Pd7Ag2 in P-31m, (10-10) surface, 8.3 Å film by DFT-HSE06 → N(E) within ~0.2 eV of E_F 0.869 states/eV per atom
LaRhNiGa2 in P4/nmm, tetragonal, (100)-oriented surface, 6.4 Å thick layer by HISS (remark: doubtful) → N(E) within ~0.2 eV of E_F 0.490 states/eV per atom
MgYAl in P-62m, hexagonal, (10-10)-oriented surface, 12.6 Å thick layer by DFT-r2SCAN → N(E) within ~0.2 eV of E_F 0.687 states/eV per atom
Zr3NbS8 in R-3m, rhombohedral, two-dimensional structure, 2L by DFT-r2SCAN → N(E) within ~0.2 eV of E_F 0.410 states/eV per atom
NbVMo3 in Cmcm, orthorhombic, (110)-oriented surface, 8.5 Å thick layer by DFT-HSE06 → N(E) within ~0.2 eV of E_F 0.525 states/eV per atom
SrPtZn in P-62m by DFT-HSE06 → N(E) within ~0.2 eV of E_F 0.233 states/eV per atom
Mg3Y3PdCu2 in P-62m, hexagonal, (10-10)-oriented surface, 19.2 Å thick layer by vdW-DF2 → N(E) within ~0.2 eV of E_F 0.999 states/eV per atom
FeCo3Pd3 in Imm2, orthorhombic, (010)-oriented surface, 8.9 Å thick layer by DFT-r2SCAN → N(E) within ~0.2 eV of E_F 0.725 states/eV per atom, spin polarization near the Fermi level -64.10 %, largest single-site spin moment (m_max) 3.270 μ_B
Sn3AsTe2 in C2/m, monoclinic, (001)-oriented surface, 6.6 Å thick layer by DFT-r2SCAN → N(E) within ~0.2 eV of E_F 0.370 states/eV per atom
Pt6Ga8Ge in R-3, (10-11) surface, 11.8 Å film by BEEF-vdW → N(E) within ~0.2 eV of E_F 0.340 states/eV per atom
Ca4Pt2Pd, (0001) film, about 8 Å thick (on the ordered crystal's own axes) by mBEEF → N(E) within ~0.2 eV of E_F 0.344 states/eV per atom
L10 VIr in P4/mmm, tetragonal, (101)-oriented surface, 4.4 Å thick layer by DFT-r2SCAN (remark: doubtful) → N(E) within ~0.2 eV of E_F 1.143 states/eV per atom
CaAuSb, (10-10)-oriented slab, about 8 Å thick, with mercury in place of the outermost gold by DFT-r2SCAN → N(E) within ~0.2 eV of E_F 0.583 states/eV per atom
Ti4Co3 in P63/m, (0001) surface, 6.3 Å film by DFT-r2SCAN → N(E) within ~0.2 eV of E_F 1.173 states/eV per atom
La4Sn2O in I4/mmm by HSE12s → N(E) within ~0.2 eV of E_F 1.034 states/eV per atom
MnFe3Co in Cm, monoclinic, (010)-oriented surface, 3.9 Å thick layer by DFT-r2SCAN → N(E) within ~0.2 eV of E_F 0.835 states/eV per atom, spin polarization near the Fermi level -66.65 %, largest single-site spin moment (m_max) 3.885 μ_B
Au6CuSn12 in R-3, rhombohedral, (0001)-oriented surface, 7.6 Å thick layer by DFT-HSE06 → N(E) within ~0.2 eV of E_F 0.355 states/eV per atom
CeCoGe3 in I4mm, tetragonal, (100)-oriented surface, 10.6 Å thick layer by DFT-r2SCAN (remark: doubtful) → N(E) within ~0.2 eV of E_F 1.104 states/eV per atom
PdCo2NiGe2 in P3m1, trigonal, (11-20)-oriented surface, 6.0 Å thick layer by DFT-HSE06 → N(E) within ~0.2 eV of E_F 0.253 states/eV per atom, spin polarization near the Fermi level -0.41 %, largest single-site spin moment (m_max) 1.920 μ_B
ErPd2In in Fm-3m by BEEF-vdW → N(E) within ~0.2 eV of E_F 2.130 states/eV per atom, ⟨v_F⟩ 1.908 10⁵ m/s, spin polarization near the Fermi level -75.96 %, largest single-site spin moment (m_max) 2.550 μ_B
Y3PtZn2 in P-3m1, trigonal, (10-10)-oriented surface, 8.5 Å thick layer by MS-B86bl → N(E) within ~0.2 eV of E_F 0.772 states/eV per atom
Ti4Nb2Mo in P-1, triclinic, (001)-oriented surface, 18.1 Å thick layer by DFT-r2SCAN → N(E) within ~0.2 eV of E_F 1.308 states/eV per atom
V4ZnC2S in P-6m2, hexagonal, (11-20)-oriented surface, 6.0 Å thick layer by DFT (LDA) → N(E) within ~0.2 eV of E_F 0.893 states/eV per atom
LaRhSn3 in I4mm, tetragonal by r2SCAN+D3(BJ)-ATM+SOC → N(E) within ~0.2 eV of E_F 0.337 states/eV per atom